crystal	symmetry	case	theory	remark	result
SrNi6P2	P4/mmm	neutral Ni vacancy (14-fold site), 36-atom cell	r2SCAN+rVV10	doubtful	net spin moment of the cell 7.011 μB
TaMo5	P-3m1	(11-20) surface, 8.9 Å film	r²SCAN	-	surface energy 3.02 J/m2
Sc2GeN	R-3m	neutral Ge vacancy, 28-atom cell	LDA	-	density of states within about 0.4 eV of the Fermi level 0.399 states/eV per atom
V2MoSi	Ama2, no. 40	(110) face, 3.8 Å film	PET-MAD-S 1.6 (machine-learned potential)	-	surface energy 2.77 J/m2
Ti2VMo5	I4/mmm, no. 139	Mo(V)[0] defect, 32-atom cell	PBEsol	-	density of states within about 0.4 eV of the Fermi level 0.946 states/eV per atom
SrMg4	I4/m, no. 87	(110) face, 20.3 Å film	HSE06	-	work function 3.73 eV
Y4Pd3Ge	Pmm2	neutral Pd vacancy (site 2 of 3), 32-atom cell, from the pure elements	r²SCAN	-	defect formation energy 2.12 eV
BaCoAuP	P4/nmm, no. 129	(100) face, 5.7 Å film	LDA	doubtful: it includes the strain energy of another functional's geometry	surface energy 1.30 J/m2